DFT results

With r2SCAN+rVV10, we obtain for monoclinic ordered AgTe₀.₅S₁.₅(021) surface (Cc) a surface energy γ of 0.40 J m-2.
Calculations on hexagonal GaTi₄N₃(101̄1) surface (P6₃/mmc) with DFT (r2SCAN) yield a surface energy γ of 2.08 J m-2.
Calculations on the (111) surface of Ti2C (Fd-3m) with DFT (r2SCAN) yield a surface energy γ of 2.47 J m-2.
With DFT (r2SCAN), we obtain for cubic V₂SiO₄(310) surface (Fd3̄m) (remark: may be polar) a surface energy γ of 1.87 J m-2.
With DFT (r2SCAN), we obtain for orthorhombic CuMn₂Cr₂VS₈(121) surface (Imm2) a surface energy γ of 0.57 J m-2.
With r2SCAN+rVV10, we obtain for monoclinic W₃Se₆S₄(112̄) surface (C2) a surface energy γ of 0.66 J m-2.
Calculations on the (11-23) surface of Hf4Ta3 (P6/mmm) with DFT (r2SCAN) (remark: perhaps lowered by a distortion) yield a surface energy γ of 1.95 J m-2.
With DFT (r2SCAN), we obtain for trigonal ZrGeSiO₆(112̄0) surface (P312) a surface energy γ of 1.50 J m-2.